Simulation summary

compound  system  method  remark  result
Mg6 cluster on Ti(0001)  lowest flat-lying form  GGA-PBEsol  the program warned about an electronic state; the slab's magnetism may be an artefact  d_min(Mg-Mg) in the cluster 3.21 Å; nearest-neighbor distance to a surface Ti atom 2.72 Å; net Hirshfeld spin moment of the cluster 0.0 μ_B; adhesion energy relative to the free cluster frozen in its supported geometry (positive = bound) 10.82 eV
a 3-atom Mg cluster on Rh(111)  lowest flat-lying form  GGA-PBEsol  -  d_min(Mg-Mg) in the cluster 3.12 Å; nearest-neighbor distance to a surface Rh atom 2.52 Å; Bader charge transfer from the cluster to the support (positive when the cluster loses electrons) 3.33 e; net Hirshfeld spin moment of the cluster 0.0 μ_B; adhesion energy relative to the free cluster frozen in its supported geometry (positive = bound) 7.37 eV
Mg_5 on clean rutile TiO2(110)  lowest heaped or upright form  r2SCAN+rVV10  depends on the slab's thickness  d_min(Mg-Mg) in the cluster 2.93 Å; nearest-neighbor distance to a surface O atom 2.01 Å; net Hirshfeld spin moment of the cluster 0.0 μ_B; adhesion energy relative to the free cluster frozen in its supported geometry (positive = bound) 10.00 eV